According to r2SCAN, a film with its surfaces parallel to the (110) planes of W₅As₄ (roughly 14 Å in thickness, outermost As sites occupied by Sb) has a work function Φ of 4.34 eV. According to HSE06, Pb5Sn2S5Se2 (space group Cm) has a calculated max. energy gap near EF of 0.431 eV and a calculated occupied-unoccupied gap of 0.431 eV.